First-principles data

Q: What does HSE06//r2SCAN+rVV10 give for the removal of one surface atom as H2O(g) on hydroxylated α-Al2O3(0001) (15.3 nm⁻² bridging OH) with 2.9 nm⁻² adsorbed HCl (1.37 nm² cell) (remark: not checked against measurements; an upper bound)?
A: The energy cost of removal at the easiest site found, with any ligands abstracted from the surface is 1.06 eV.

Q: What does HSE06 on r2SCAN geometries give for an O atom (bonded to 1 In and 2 Ga; 3.10 Å from the defect) at an O vacancy (charge +2; the missing O was bonded to 2 In and 1 Ga; nearest metals Ga at 2.4 Å, In at 2.5 Å, In at 2.5 Å, Ga at 3.0 Å and Zn at 3.1 Å) in a-InGaZnO4 (remark: such values missed their lab check; a learned potential made the glass)?
A: The ¹⁷O quadrupole coupling C_Q (eQV_zz/h) is 4.76 MHz.

Q: What does r2SCAN on HSE06 geometries give for Mn_i in diamond cubic Si (Fd-3m, #227) (charge +1, spin 2, about C3v symmetry, nucleus: Si with 4 Si at 2.34 to 2.41 Å and 1 Mn at 2.47 Å, 2.47 Å from the atom with the most spin, mean of 3 alike)?
A: The integrated spin magnetization in the atom's Voronoi volume is 0.060 electrons.

Task: estimate the PBEsol (partly with r2SCAN force constants) + T-matrix and Boltzmann transport result for Ca_In in bixbyite In2O3 (Ia-3, #206) (C2-symmetric In site, charge -1, no free-carrier scattering, 1e20 defects/cm³) (remark: the same calculation in r2SCAN missed its lab check on dopants that give free carriers; the defect's scattering is probably a little low).
Answer: average rate of phonon scattering by defects at 0.5 THz from bond-stiffness changes alone 0.0050 ns⁻¹, average rate of phonon scattering by defects at 1 THz from bond-stiffness changes alone 0.084 ns⁻¹, average rate of phonon scattering by defects at 1.5 THz from bond-stiffness changes alone 0.51 ns⁻¹, average rate of phonon scattering by defects at 2 THz from bond-stiffness changes alone 2.3 ns⁻¹, average rate of phonon scattering by defects at 3 THz from bond-stiffness changes alone 12 ns⁻¹ and average rate of phonon scattering by defects at 4 THz from bond-stiffness changes alone 16 ns⁻¹

Q: What does ωB97M-V/SMD//B3LYP-D4 with no outer waters give for the [MoO2F4]²⁻ anion in water (octahedral, singlet)?
A: The Mo IAO atomic charge is 2.02 e, the IAO charge per coordinated F (avg.) is -0.66 e and the average IAO charge per oxo ligand is -0.68 e.

Task: estimate the r2SCAN-D4/SMD//B3LYP-D4 result for the aq. reaction producing SiH(OH)(GeH3)(SiH3) + SiH4 from H2O + SiH(GeH3)(SiH3)2 (undissociated molecules at 1 mol/L in pure water, no explicit solvent) (remark: checked against only a few measurements).
Answer: reaction Gibbs energy ΔrG at 25 °C -54.3 kJ/mol

Q: What does r2SCAN+rVV10//rev-vdW-DF2 give for the reaction SiHI(a) → SiH(a) + I(a) on PtSi(011), Si termination, b < a < c axis convention (remark: not checked against measurements)?
A: The reaction energy at infinite separation of the adsorbed species is -0.54 eV.

Task: estimate the RPA@PBEsol//r2SCAN+rVV10 result for RuCp2 adsorbed on fluorinated monoclinic HfO2(001), with 7.6 bridging F per nm² (coverage 0.95 per nm², intact) (remark: not checked against measurements; one of several forms of this termination; the surface is metastable, as it has a lower form).
Answer: energy of adsorption, negative when adsorption is favorable -0.59 eV

Task: estimate the ωB97M(2)//PBE0-D3(BJ) result for the gas-phase reaction HfH2 → HfH + H (remark: not checked against measurements; spin-orbit coupling is treated only roughly).
Answer: bond dissociation enthalpy, ΔH_298 293.5 kJ/mol

Task: estimate the PBEsol result for Pd2B (Pnnm, #58) (r2SCAN structure, axes c < a < b).
Answer: product of bulk resistivity and electron mean free path for current along a, with constant mean free path 12.9 ×10⁻¹⁶ Ω m², product of bulk resistivity and electron mean free path for current along b, with constant mean free path 7.62 ×10⁻¹⁶ Ω m², ρ₀λ product along c (constant mean free path approximation) 22.6 ×10⁻¹⁶ Ω m² and resistivity-mean free path product ρλ in the constant-λ approximation (from the orientationally averaged conductivity) 11.9 ×10⁻¹⁶ Ω m²

Task: estimate the optB88-vdW//r2SCAN+rVV10 result for the reaction [C2H3O2]* + HfCp2Cl2 → Cl* + [C2H3O2]Hf(C5H5)2Cl* (HfCp2Cl2 = dichlorobis(cyclopentadienyl)hafnium) at a full inhibitor layer of acetic acid (bound by AcOH → C2H3O2* + ½ H2; 7.4 per nm²), less one molecule per cell, on bare W(110) (1.48 nm² cell) (remark: not checked against measurements; a structure isn't fully relaxed; from a constrained structure, not a true saddle; the true top may be higher).
Answer: apparent activation energy relative to the separated reactants 1.51 eV and activation energy from the adsorbed state 2.07 eV

Q: What does HISS give for Cu_C in C (Fd-3m, #227) (net spin 2 μB at charge +1 and 3 μB at charge 0) (remark: the spin is unsure; such values missed their lab check)?
A: The Franck–Condon shift dFC in charge state +1, from the geometry of charge state 0 is 0.19 eV, the Huang–Rhys S of the final charge state +1 after a vertical transition at the geometry of charge state 0 is 4.4, the effective mode energy in charge state +1, one-dimensional +1/0 configuration coordinate is 44 meV, the Franck–Condon shift dFC in charge state 0, from the geometry of charge state +1 is 0.19 eV, the Huang–Rhys S of the final charge state 0 after a vertical transition at the geometry of charge state +1 is 4.3 and the effective mode energy in charge state 0, one-dimensional +1/0 configuration coordinate is 44 meV.

Q: What does r2SCAN+rVV10 give for a free-standing (101) slab of polar orthorhombic (Pca21) Hf0.5Zr0.5O2 with 8 cation layers (polar axis c, Hf and Zr in alternate planes, at +3% biaxial strain, with 1 × (OH⁻ added on the positive face and H⁺ added on the negative face) per 39 Å² cell) (remark: not checked against measurements; sensitive to the arrangement of H; the k-mesh can miss a band edge)?
A: The ionisation energy EI on the P+ side is 7.01 eV, the ionisation energy I of the surface with negative bound charge is 5.35 eV, the P+ surface electron affinity is 3.37 eV, the electron affinity (negative polarization face) is 1.70 eV and the calculated energy band gap (counting any surface states) is 3.64 eV.

Task: estimate the ωB97M-V//ωB97X-D3(BJ) result for electron-impact cracking of SiH2FI gas to SiH2I⁺ + F + 2e⁻ (remark: not checked against measurements).
Answer: thermodynamic threshold (T = 0 K) 13.99 eV

Task: estimate the r2SCAN+rVV10 on rescaled PBEsol geometries result for the step along [1-10] on the (110) surface of Mo (Im-3m) (unreconstructed, one layer high, from the vicinal (9 9 -2) surface with terraces 14.1 Å wide) (remark: this method missed its lab check).
Answer: step energy per repeat unit along the edge 864 meV and step energy per unit length 194.1 meV/Å

Task: estimate the DD-PBE0 on HSE06 geometries result for a vacancy of Ge in zinc-blende SiGe (F-43m) (an ordered alloy, charge -3, spin 1/2, about C2v symmetry, nucleus: Si with 4 Ge at 2.41 to 2.46 Å, 4.39 Å from the atom with the most spin, mean of 2 alike) (remark: a lower, rearranged state exists; the state is in doubt; the isotropic part lacks core polarization).
Answer: isotropic hyperfine interaction with the ²⁹Si nucleus -35.8 MHz and anisotropic HF interaction constant b for ²⁹Si (defined by A∥ = a + 2b) -4.86 MHz

Q: What does transition-state theory with Eckart tunneling on CCSD(T)//ωB97X-D3(BJ) give for the gas-phase reaction MoOF4 + SiH(NH2)3 → MoH(OSi(NH2)3)F4 (second reactant: a molecular model of a hydride on nitride; surface modeled: silicon nitride) (remark: not checked against measurements; another of the model's groups binds in the highest saddle, which may lie too low; its basis overbinds saddles with such heavy atoms, so the barrier is probably too low)?
A: The log10 k at 100 °C (high-pressure limit, k in cm³ molecule⁻¹ s⁻¹) is -25.8, the log10 k at 200 °C (high-pressure limit, k in cm³ molecule⁻¹ s⁻¹) is -23.8, the log10 k at 300 °C (high-pressure limit, k in cm³ molecule⁻¹ s⁻¹) is -22.4 and the log10 k at 400 °C (high-pressure limit, k in cm³ molecule⁻¹ s⁻¹) is -21.5.

Task: estimate the r2SCAN+rVV10 result for o-ZrO2 (Pca2₁, polar) with 3.12% of O sites vacant and uncompensated ((111) film at +2% biaxial strain, Zr32O62 cell, single domain, axis 1 the long one and 3 along the polarization as counted from fluorite).
Answer: clamped-ion piezoelectric constant e33 0.66 C/m2, internal-relaxation part of the piezoelectric stress coefficient e33 -2.59 C/m2 and elastic stiffness coefficient C33, clamped-ion contribution 391 GPa

Task: estimate the r2SCAN+rVV10 result for one HF molecule in H-containing amorphous SiBCN (8 at.% H, simulated as Si28B24N54C8H10) (at one cell's lowest site, centred 2.56 Å from the nearest atom of the undisturbed glass, closest contact H to N 1.70 Å, at rest) (remark: the glass is a bond-switching model; for the intact gas, which may also react with the glass).
Answer: q_Bader(molecule) -0.08 e, intramolecular bond length 0.979 Å, largest shift in position of a host atom 0.11 Å and distortion energy of the glass matrix 0.10 eV

Task: estimate the PBEsol + Boltzmann transport with a constant mean free path result for Hf5CuPb3 (P63/mcm, #193) (r2SCAN structure) (remark: the same calculation in r2SCAN missed its lab check; a component's sign depends on the scattering that is assumed; may not be converged; so anisotropic that a polycrystal's value can lie far from the mean).
Answer: ordinary Hall coefficient for B ∥ a and ωcτ ≪ 1 at 295 K (RH < 0 for electrons) -1.15 ×10⁻¹⁰ m³/C, ordinary weak-field Hall coefficient at 295 K with the field along the c axis (negative for electron-like carriers) -1.94 ×10⁻¹⁰ m³/C and ordinary Hall effect (OHE) coefficient averaged over orientations at 295 K (weak field, negative for electrons) -1.41 ×10⁻¹⁰ m³/C

Q: What does ωB97M-V/C-PCM//B3LYP-D4 give for the aqueous cleavage of the Si-N bond of Si(NHSiH3)3-NH2 (a cluster model of silicon nitride) by HO2⁻ (keeping its O-O bond) (3 further explicit waters, etchant at 1 mol/L, associative path) (remark: this method missed its lab check)?
A: The ΔGRC relative to isolated reactants (T = 25 °C) is 15.6 kJ/mol, the Gibbs free energy of the first transition state (Si-O bond formation) relative to the separated reactants at 25 °C is 53.6 kJ/mol, the Gibbs free energy of the first intermediate (adduct) relative to the separated reactants at 25 °C is 31.6 kJ/mol, the G(TS2) − G(separated reactants) for H transfer at 25 °C is 57.1 kJ/mol, the relative free energy at 25 °C of the adduct formed as the second intermediate, with the sum of the isolated reactants set to zero is 15.7 kJ/mol and the free-energy change at 25 °C on going from the isolated reactants to the third transition state (formation of the Si-O bond) is 53.1 kJ/mol.

Task: estimate the HISS result for Se_O in α-quartz SiO2 (net spin 2 μB at charge +2 and 1 μB at charge +1, in a metastable form at charge +2) (remark: such values missed their lab check).
Answer: Eem^vert (e⁻ capture, initial q = +2) 5.56 eV and vertical photoionization energy for hole emission from charge state +2 3.41 eV

Q: What does rev-vdW-DF2 give for an ordered monolayer of the thiol C11H24S (R-SH → RS* + ½ H2, R = undecyl) on bare Pt(111) surface (3.75 molecules per nm², 1 per cell) (remark: not checked against measurements)?
A: The ΔE_rxn per molecule (vs uncoated surface + gas, negative if favourable) is -2.48 eV, the reaction energy per unit area relative to the uncoated surface and gas-phase molecules (negative = favorable) is -9.3 eV/nm² and the Φ_bare is 5.97 eV.

Task: estimate the scalar-relativistic Hartree-Fock result for the Ir–Pt pair (neutral atoms, isolated) (lowest electronic state found, relative to the separate atoms) (remark: not checked against measurements).
Answer: interaction energy at a separation of 1 Å 319.9 eV